Computed values

4H-CSi, Cd substituting for Si (Cd_{Si}), 4H polytype, charge +1, spin 3/2, on the hexagonal site of Si, about C3v symmetry, nucleus: Si with 4 C at 1.86 to 1.88 Å, 1.86 Å from the atom with the most spin, mean of 3 alike, the lower in isotropic coupling's size of 2 such / PBEsol on HSE06 geometries (remark: the isotropic part lacks core polarization) / Fermi-contact hyperfine coupling a for silicon-29: 4.31 MHz / anisotropic ²⁹Si hyperfine constant b (A∥ = a + 2b): -0.27 MHz